Calculated properties

At the r2SCAN level, a nanosheet of AlGaP$_2$S$_6$ shows a conduction band minimum below the vacuum level of 3.6 eV.